DFT results

[DFT (LDA)] Ga4TeSe2S in Cm, +2.4% (001) biaxial strain: E_strained − E_unstrained = 6.829 meV/atom, mean in-plane stress σ_∥ (positive = tensile) = 2.109 GPa
[DFT-r2SCAN] NbO2 in I41/a, [001] axis strained uniaxially by -1.6%: average strain perpendicular to the loading direction = 0.548 %
[revPBE] Nb3W in P4/mmm, +0.8% (100) biaxial strain: density of electronic states g(E) within roughly 0.2 eV on either side of the Fermi level = 1.162 states/eV per atom, E_strained − E_unstrained = 1.290 meV/atom, mean in-plane stress σ_∥ (positive = tensile) = 1.508 GPa
[DFT (LDA)] MoCrBi4 in C2, +3% uniaxial strain along [001] (remark: doubtful: the run may have ended in a false, metastable or unconverged electronic or spin state): magnetic moment per atom = 0.00 Bohr magnetons per atom
[DFT-PBEsol] Pb3CdSeTe3 in Amm2: calculated energy gap = 0.33 eV
[rigid-ion Morse (force field)] Mg2SiGeO6 in Cm, +3.38% [010]/[100] shear strain: E_strained − E_unstrained = 0.710 meV/atom, shear stress = 0.739 GPa
[DFT-r2SCAN] MoW3O12 in Cm, external pressure of 5 GPa: longest O–X distance (X = first-shell neighbor) = 1.977 Å, relative volume change = -2.836 %
[HSE06@PBE] InGa5Se4S2 in Cm: calculated energy gap = 1.61 eV